Simulation summary

Formula	Space group	Case	Functional	Remark	¹⁷O A_iso [MHz]	Anisotropic part b of the ¹⁷O hyperfine interaction (A∥ = a_iso + 2b) [MHz]	¹⁷O CQ [MHz]	Voronoi spin population of the atom [electrons]
α-quartz SiO2	P3221	S on O's site next to a vacancy of Si, charge +1, spin 1/2, about C1 symmetry, nucleus: O with 1 S at 1.59 Å and 1 Si at 1.66 Å, 1.59 Å from the atom with the most spin	DD-PBE0 on HSE06 geometries	this charge is never the stable one	-2.96	-10.7	-9.24	0.053